DFT results

- BaFe2IrO8 in No. 12: r2SCAN+U per-atom electron population of the occupied Ba(5p) states 5.9, DOS-weighted average of E − EF over occupied Ba 5p states -11.58 eV, per-atom electron population of the occupied Fe(3d) states 5.7, DOS-weighted average of E − EF over occupied Fe 3d states -6.32 eV, per-atom electron population of the occupied Ir(5d) states 6.1, DOS-weighted average of E − EF over occupied Ir 5d states -5.32 eV